First-principles data

1. MoPO5 [P4/n]: rSCAN largest single-site spin moment (m_max) 0.400 μB
2. Co5Pt6Cu, (010) thin film, film thickness ca. 11 Å, Miller indices {110} in the underlying tetragonal lattice, Fe substitution at the outermost Co positions: HISS (remark: doubtful: the cells may be in different spin or electronic states, so their differences needn't come from the stated change) largest single-site spin moment (m_max) 3.709 μB